r²SCAN+rVV10 gives CsCdIrBr6 (space group P312) an electron mass (in the ab plane) of 4.8 m_e and an electron mass (along c) of 4.1 m_e.
r2SCAN meta-GGA gives P2 S6 Tl1 Y1 (space group P2$_{1}$, monoclinic) an electron mass (along b) of 1.3 m_e, an electron mass (at 12° from [10−1]) of 1.3 m_e and an electron mass (at 13° from [101]) of 2.2 m_e.